When ordered HfS0.5Se1.5 [C2] is calculated with DFT (PBEsol), the average electron effective mass is 1.10 mₑ. We ran PBE+D3(BJ) on BiSb3Se3Te3 [R3m] (remark: doubtful: the gap is so narrow that the bands may be inverted) and found that its average electron effective mass is 0.16 mₑ. When ordered Hf0.25Zr0.75O2 [Amm2] is calculated with DFT (PBE), the average electron effective mass is 0.84 mₑ. When LaAlO3 [P3m1] is calculated with DFT (PBEsol), the average electron effective mass is 0.38 mₑ. We ran DFT (PBE) on 24R-zinc sulfide (-1.5% (11-20) biaxial strain) and found that its average electron effective mass is 0.17 mₑ. As measured, unstrained ZnS (phase not stated) has an electron mass of 0.28 m_e (300 K). We ran DFT (PBEsol) on cadmium metastannate [C2/m] and found that its average electron effective mass is 0.19 mₑ. We ran DFT (PBEsol) on KLiNb2O6 [R3m] (+0.8% (0001) biaxial strain) and found that its average electron effective mass is 1.76 mₑ. We ran DFT (PBEsol) on In2Al3P2As3 [R3m] and found that its average electron effective mass is 0.09 mₑ. When ordered Ga0.5Al0.5N [Pmc21] (under uniaxial strain of -3% in the [010] direction) is calculated with DFT (PBE), the average electron effective mass is 0.24 mₑ. We ran revPBE on Li2MgSi2O6 [R-3] (at p = 12 GPa) and found that its average electron effective mass is 0.54 mₑ. When Sr2ZrHfO6 [Fm-3m] is calculated with PBE+rVV10L, the average electron effective mass is 0.49 mₑ. We ran r²SCAN+D3(BJ) on ordered In0.6Ga0.4P [R3m] (-4.5% (0001) biaxial strain) and found that its average electron effective mass is 0.11 mₑ. When titanium orthosilicate [Pmc21] is calculated with DFT (PBEsol) (remark: doubtful), the average electron effective mass is 2.20 mₑ. When silica [I4/mmm] (+1.5% (001) biaxial strain) is calculated with GLLB-SC, the average electron effective mass is 0.63 mₑ. When SiO2 (amorphous) is measured, the electron mass is 0.5 m_e (film, tunnelling effective mass, thermally grown thin oxide, Fowler-Nordheim tunnelling). We ran r²SCAN+rVV10 on ordered CuCl0.5I0.5 [Amm2] and found that its average electron effective mass is 0.25 mₑ. When SiGe5N8 [Pm] (+0.8% biaxial strain in the (001) plane) is calculated with DFT (PBE), the average electron effective mass is 0.26 mₑ. We ran DFT (PBEsol) on NaFeSn2O6 [C2/c] (+1.6% biaxial strain in the (001) plane, other dimensions held) (remark: not the ground state) and found that its average electron effective mass is 1.87 mₑ. We ran GLLB-SC on Ba3AsPO8 [R3m] (under uniaxial strain of +1.5% in the [0001] direction) and found that its average electron effective mass is 0.58 mₑ. When zirconia [I41/amd] (constrained to the TiO2 lattice) is calculated with r2SCAN meta-GGA, the average electron effective mass is 0.49 mₑ. When lanthanum scandate [P3m1] is calculated with DFT (PBEsol), the average electron effective mass is 1.00 mₑ. We ran LAK on CsPt2Te3 [R-3m] and found that its average electron effective mass is 0.28 mₑ. When a sheet of WMoS4 (+1% biaxial strain in its plane) is calculated with GLLB-SC, the average electron effective mass is 0.35 mₑ. We ran DFT (PBE) on Cs2SrSnCl6 [P4/mmm] and found that its average electron effective mass is 0.29 mₑ. We ran mBJ on Sn4S2TeSe [Pm] (+2.4% (001) biaxial strain) (remark: doubtful) and found that its average electron effective mass is 0.37 mₑ. We ran mBJ on RbBe2BO3F2 [R32] (uniaxial strain ∥ [0001]: -3%, transverse dimensions constant) and found that its average electron effective mass is 0.64 mₑ. We ran vdW-DF-cx on K4NaCl5 [C2/m] (+2% biaxial strain in the (001) plane) and found that its average electron effective mass is 0.46 mₑ. We ran DFT (PBE) on In6P5As [Pmm2] (remark: doubtful: the gap is so narrow that the bands may be inverted) and found that its average electron effective mass is 0.02 mₑ. We ran PBE+D4 on ordered CsCl0.25Br0.75 [Cmmm] (-1.5% (001) biaxial strain) and found that its average electron effective mass is 0.32 mₑ. When a 2D form of ZrSSe (biaxially strained in plane by -1.6%) is calculated with WC+SOC (remark: doubtful: the gap is so narrow that the bands may be inverted), the average electron effective mass is 0.34 mₑ. When PbGeMoO6 [P312] is calculated with r2SCAN meta-GGA (remark: doubtful), the average electron effective mass is 1.01 mₑ. We ran DFT (PBEsol) on InGa4YN6 [P3m1] and found that its average electron effective mass is 0.14 mₑ. When Sn3GeSi2N8 [Pm] is calculated with DFT-LDA, the average electron effective mass is 0.27 mₑ.